Computed values

InS in Pnnm, #58 by r2SCAN meta-GGA -> hole mass in the heaviest direction 1.21 mₑ, holes' distance to the next band at their edge 0.85 eV, electrons' least distance to the next band, among the states near their edge 0.48 eV, holes' least distance to the next band, among the states near their edge 0.51 eV, distance from the electrons' edge to the other spin's 0.00 eV, distance from the holes' edge to the other spin's 0.00 eV
ZnMoO4 in Fd-3m, #227 by r2SCAN meta-GGA -> hole mass in the heaviest direction 2.29 mₑ, holes' distance to the next band at their edge 0.00 eV, electrons' least distance to the next band, among the states near their edge 0.00 eV, holes' least distance to the next band, among the states near their edge 0.00 eV
tetragonal SrBi2Ta2O9 by r2SCAN meta-GGA -> hole mass in the heaviest direction 9.34 mₑ, holes' distance to the next band at their edge 0.07 eV, electrons' least distance to the next band, among the states near their edge 0.00 eV, holes' least distance to the next band, among the states near their edge 0.00 eV
Zn3(BO3)2 in C2/c by r2SCAN meta-GGA (remark: or more) -> hole mass in the heaviest direction 50 mₑ
HgZn3Se4 in I-42m by r2SCAN meta-GGA -> hole mass in the heaviest direction 0.67 mₑ, density-of-states mass of the holes 1.33 mₑ, holes' distance to the next band at their edge 0.00 eV, holes' least distance to the next band, among the states near their edge 0.00 eV
TlAsS4 in Pnc2, #30 by r2SCAN meta-GGA -> hole mass in the heaviest direction 7.05 mₑ, holes' distance to the next band at their edge 0.81 eV, electrons' least distance to the next band, among the states near their edge 0.33 eV, holes' least distance to the next band, among the states near their edge 0.06 eV, limited density-of-states mass of the electrons in r2SCAN 0.81 mₑ
Rb2LiInI6 in Fm-3m, #225 by r²SCAN+rVV10 -> hole mass in the heaviest direction 1.12 mₑ, holes' distance to the next band at their edge 0.00 eV, electrons' least distance to the next band, among the states near their edge 3.29 eV, holes' least distance to the next band, among the states near their edge 0.00 eV, distance from the electrons' edge to the other spin's 0.00 eV, distance from the holes' edge to the other spin's 0.00 eV
ZnBe3Te4 in P-43m, #215 by r2SCAN meta-GGA -> hole mass in the heaviest direction 0.473 mₑ, holes' distance to the next band at their edge 0.00 eV, complexity factor of the electrons 0.9
Cu2HgI4 in P-42m, #111 by r2SCAN meta-GGA -> hole mass in the heaviest direction 1.49 mₑ, density-of-states mass of the holes 2.39 mₑ, holes' distance to the next band at their edge 0.02 eV, holes' least distance to the next band, among the states near their edge 0.00 eV, greatest mass of either carrier in any direction 1.49 mₑ, greater of the two carriers' density-of-states masses 2.39 mₑ
Bi2GeO5 in Cmc21, #36 by r2SCAN meta-GGA -> hole mass in the heaviest direction 5.89 mₑ, holes' distance to the next band at their edge 0.49 eV, electrons' least distance to the next band, among the states near their edge 1.10 eV, holes' least distance to the next band, among the states near their edge 0.26 eV
β-Li2TiO3 in C2/c, #15 by r²SCAN+rVV10 -> hole mass in the heaviest direction 3.08 mₑ, holes' distance to the next band at their edge 0.20 eV, electrons' least distance to the next band, among the states near their edge 0.09 eV, holes' least distance to the next band, among the states near their edge 0.00 eV, distance from the electrons' edge to the other spin's 0.00 eV, distance from the holes' edge to the other spin's 0.00 eV
Y2CI2 in R-3m by r²SCAN+rVV10 -> hole mass in the heaviest direction 3.88 mₑ, holes' distance to the next band at their edge 0.00 eV, electrons' least distance to the next band, among the states near their edge 2.84 eV, holes' least distance to the next band, among the states near their edge 0.00 eV, distance from the electrons' edge to the other spin's 0.00 eV, distance from the holes' edge to the other spin's 0.00 eV
Bi2S2AtI in Pmm2, #25 by r²SCAN+rVV10 -> hole mass in the heaviest direction 2.11 mₑ, holes' distance to the next band at their edge 0.45 eV, electrons' least distance to the next band, among the states near their edge 0.01 eV, holes' least distance to the next band, among the states near their edge 0.13 eV, mean electron mass within the layers 0.17 mₑ
Ga4P3SCl in Pnma by r²SCAN+D4 (remark: or more) -> hole mass in the heaviest direction 50 mₑ
Tl2MgSe2 in P-4m2 by r²SCAN+rVV10 -> hole mass in the heaviest direction 0.85 mₑ, holes' distance to the next band at their edge 0.70 eV, electrons' least distance to the next band, among the states near their edge 0.86 eV, holes' least distance to the next band, among the states near their edge 0.53 eV, distance from the electrons' edge to the other spin's 0.00 eV, distance from the holes' edge to the other spin's 0.00 eV
LiZnPS4 in I-4, #82 by r²SCAN+rVV10 -> hole mass in the heaviest direction 1.33 mₑ, holes' distance to the next band at their edge 0.72 eV, least vertical distance from the electrons' band to the next, near its edge 1.04 eV, holes' least distance to the next band, among the states near their edge 0.51 eV
CdAsP in I212121, #24 by r2SCAN meta-GGA -> hole mass in the heaviest direction 0.81 mₑ, holes' distance to the next band at their edge 0.65 eV, electrons' least distance to the next band, among the states near their edge 2.15 eV, holes' least distance to the next band, among the states near their edge 0.53 eV, distance from the electrons' edge to the other spin's 0.00 eV, distance from the holes' edge to the other spin's 0.00 eV
Bi2Sn2S5 in P-3m1, #164 by r²SCAN+rVV10 -> hole mass in the heaviest direction 0.61 mₑ, holes' distance to the next band at their edge 1.60 eV, electrons' least distance to the next band, among the states near their edge 0.77 eV, holes' least distance to the next band, among the states near their edge 0.58 eV, mean hole mass within the layers 0.61 mₑ
Mg2BiI in R-3m, #166 by r2SCAN meta-GGA (remark: or more) -> hole mass in the heaviest direction 50 mₑ
Ca3Al2As4 in C2/c, #15 by r²SCAN+rVV10 -> hole mass in the heaviest direction 0.79 mₑ, holes' distance to the next band at their edge 0.52 eV, electrons' least distance to the next band, among the states near their edge 0.07 eV, holes' least distance to the next band, among the states near their edge 0.44 eV, distance from the electrons' edge to the other spin's 0.00 eV, distance from the holes' edge to the other spin's 0.00 eV
Sr2SnGeO6 in I4/m, #87 by r2SCAN meta-GGA -> hole mass in the heaviest direction 2.68 mₑ, holes' distance to the next band at their edge 0.00 eV, electrons' least distance to the next band, among the states near their edge 4.07 eV, holes' least distance to the next band, among the states near their edge 0.00 eV
MgIn2Te4 in I-4, #82 by r²SCAN+rVV10 -> hole mass in the heaviest direction 0.78 mₑ, holes' distance to the next band at their edge 0.00 eV, electrons' least distance to the next band, among the states near their edge 0.36 eV, holes' least distance to the next band, among the states near their edge 0.00 eV
CaCdSbBr in P-3m1, #164 by a calculation of effective masses (r²SCAN on HSE06+D3's structure, without spin-orbit coupling) (remark: or more) -> hole mass in the heaviest direction 50 mₑ
BiSbOS2 in P4/nmm by r²SCAN+rVV10 -> hole mass in the heaviest direction 4.74 mₑ, holes' distance to the next band at their edge 0.21 eV, electrons' least distance to the next band, among the states near their edge 0.00 eV, holes' least distance to the next band, among the states near their edge 0.00 eV, mean hole mass within the layers 0.04 mₑ
Pb2MgTeO6 in R-3 by r2SCAN meta-GGA -> hole mass in the heaviest direction 1.91 mₑ, holes' distance to the next band at their edge 0.54 eV, electrons' least distance to the next band, among the states near their edge 3.62 eV, holes' least distance to the next band, among the states near their edge 0.22 eV, distance from the electrons' edge to the other spin's 0.00 eV, distance from the holes' edge to the other spin's 0.00 eV
BaZnO2 in P3121, #152 by r2SCAN meta-GGA -> hole mass in the heaviest direction 4.40 mₑ, holes' distance to the next band at their edge 0.08 eV, electrons' least distance to the next band, among the states near their edge 1.45 eV, holes' least distance to the next band, among the states near their edge 0.00 eV
LiBiOBr2 in P4/nmm, #129 by r2SCAN meta-GGA -> hole mass in the heaviest direction 7.05 mₑ, holes' distance to the next band at their edge 0.12 eV, electrons' least distance to the next band, among the states near their edge 0.57 eV, holes' least distance to the next band, among the states near their edge 0.00 eV, mean electron mass within the layers in r2SCAN 0.26 mₑ
cinnabar-type HgSe in P3221 by r²SCAN+rVV10 -> hole mass in the heaviest direction 3.41 mₑ, holes' distance to the next band at their edge 0.16 eV, electrons' least distance to the next band, among the states near their edge 1.88 eV, holes' least distance to the next band, among the states near their edge 0.00 eV; vs lab value: HgSe (zinc blende, F-43m): hole mass 0.78 m_e
KH2SI in Pmma by r²SCAN+rVV10 -> hole mass in the heaviest direction 11.99 mₑ, holes' distance to the next band at their edge 0.00 eV, electrons' least distance to the next band, among the states near their edge 0.79 eV, holes' least distance to the next band, among the states near their edge 0.00 eV, mean hole mass within the layers 3.14 mₑ
AgHg2SbBr2 in I-42d, #122 by r2SCAN meta-GGA -> hole mass in the heaviest direction 1.49 mₑ, holes' distance to the next band at their edge 0.35 eV, electrons' least distance to the next band, among the states near their edge 2.10 eV, holes' least distance to the next band, among the states near their edge 0.27 eV, distance from the electrons' edge to the other spin's 0.00 eV, distance from the holes' edge to the other spin's 0.00 eV
ZrGeTe3Se in P21/m, #11 by r²SCAN+rVV10 -> hole mass in the heaviest direction 2.99 mₑ, holes' distance to the next band at their edge 0.06 eV, electrons' least distance to the next band, among the states near their edge 0.49 eV, holes' least distance to the next band, among the states near their edge 0.00 eV, distance from the electrons' edge to the other spin's 0.00 eV, distance from the holes' edge to the other spin's 0.00 eV
SmMn3Sb3 in Cmcm by r2SCAN meta-GGA -> hole mass in the heaviest direction 6.47 mₑ, holes' distance to the next band at their edge 0.02 eV, electrons' least distance to the next band, among the states near their edge 0.00 eV, holes' least distance to the next band, among the states near their edge 0.00 eV, distance from the electrons' edge to the other spin's 0.00 eV, distance from the holes' edge to the other spin's 0.00 eV